Simulation summary

We ran PET-OMAD-S (machine-learned potential) on the CaHOF (100) surface [#31] (7.0 Å thin film) and found that its surface energy σ is 0.75 J/m².
We ran GGA-PBEsol on a neutral F vacancy in AuAgF6 [P312] (24-atom cell) and found that its total spin magnetic moment of the cell is 1 μB and its maximum local spin moment is 0.366 μB.
When Ni6AuAg3In2 [#156] is calculated with HISS, the mean density of states in a window of roughly ±0.4 eV centred on EF is 0.414 states/eV per atom.
When the Mg2AgAlSe4 (100) surface [#121] (8.9 Å thin film) is calculated with HSEsol, the valence band maximum below the vacuum level is 6.51 eV.
When As incorporated on the Pt sublattice (As_Pt) in fluorite-type platinum dialuminide (1 out of 16) is calculated with MACE-MPA-0 (machine-learned potential), the ΔE_sub is 1.66 eV.
When the (010) surface of Ca2MnO4 [Pbam] (4.6 Å film) is calculated with r²SCAN, the surface energy σ is 1.81 J/m².
When a neutral Se-site vacancy (V_Se) (next to 1 Cu, 2 Sc and 1 Zr) in ScCuZrSe4 [#74] (28-atom simulation cell, with respect to the elemental phases) is calculated with GGA-PBEsol (remark: doubtful), the E_form is 3.16 eV.
When HfTi2Ga2 [#127] is calculated with PET-MAD-S 1.6 (machine-learned potential), the formation enthalpy is -0.49 eV atom⁻¹.
When Po [Pm-3m] is calculated with HSE, the mean density of states in a window of roughly ±0.4 eV centred on EF is 0.532 states/eV per atom, the single-crystal elastic constant C44 is 2.53 GPa and the Poisson's ratio νH in the Hill approximation is 0.425.
We ran PBEsol+DMFT on Ni incorporated on the Al sublattice (Ni_Al) in Cu2Sb-type manganese aluminum germanide (1 out of 8) and found that its highest long-lived on-site d-electron moment in the paramagnetic (PM) phase is 2.216 μB and its maximum equal-time d-shell moment is 2.748 μB.
When Ga incorporated on the Sc sublattice (Ga_Sc) (next to 2 As, 3 Sb and 1 Te) in Sc4Sb2AsTe [#10] (1 out of 16) is calculated with r²SCAN, the ΔE_sub is 2.96 eV.
When a neutral Ga-on-Li antisite (Ga_Li) (site 1 of 2) in Li2InGaSe4 [#82] (40-atom simulation cell, with respect to the elemental phases) is calculated with HSE (remark: doubtful: it includes the strain energy of another functional's geometry), the E_form is 3.15 eV.
When Y2IrNi3 [#166] is calculated with r²SCAN, the lattice constant a is 5.044 Å and the lattice parameter c is 12.87 Å.
We ran r²SCAN+SOC on a neutral Pd-site vacancy (V_Pd) (site 1 of 3) in La2Pd4Ge3Si [#115] (30-atom supercell) and found that its mean density of states in a window of roughly ±0.4 eV centred on EF is 0.519 states/eV per atom.
We ran GGA-PBEsol on Pd substituting for Pt in SrPtAl6 [P4/mmm] (1 in 4) and found that its ΔE_sub is 0.72 eV.
When the Ta2Fe3Ga (10-10) surface [#194] (12.5 Å thin film) is calculated with HSE, the electron work function is 4.30 eV.